With HSE06, we obtain for NbIr3 [No. 194] (remark: doubtful: it includes the strain energy of another functional's geometry) a formation energy of -0.8 eV/atom. With SCAN+rVV10, we obtain for Ta5Nb5Ru2 [No. 10] (1 + 1 superlattice) a density of states within about 0.4 eV of the Fermi level of 0.712 states/eV per atom.